DFT results

When NaRh2Au2In7 intermetallic (space group Cmm2, No. 35) is calculated with r2SCAN meta-GGA, the atomic volume is 23 Å^3/atom.
When mercury tungsten selenide (HgWSe2) (space group P6_3/mmc, No. 194) is calculated with HSE06 with spin-orbit coupling, the offset of the lowest direct bandgap above the fundamental bandgap (HSE06 hybrid functional with spin–orbit interaction) is 0.34 eV and the HSE06 band gap reduction due to spin-orbit coupling is 0.17 eV.
We ran r2SCAN meta-GGA on a (110) slab of barium aluminum tantalum oxide (Ba2AlTaO6) (space group Fm-3m, No. 225) (another cut) (remark: may be polar) and found that its surface energy per unit area is 3.4 J/m2.
We ran r2SCAN meta-GGA on scandium aluminum oxide (ScAl7O12) (space group R3c, No. 161) and found that its modulus of elasticity in shear is 141 GPa and its Young's modulus is 354 GPa.